DFT results

With HSE06 hybrid DFT, we obtain for Zn₂Sn₂As₃Sb (C2, No. 5) a V/N of 26.9 A^3/atom.